Calculated properties

Crystal & Space group & Functional & Average Pd-site bond length (4 nearest neighbors) [Å] \\
\hline
Br2 Cl1 Cs2 I1 Pd1 & Pm & DFT-HSE06 & 2.465 \\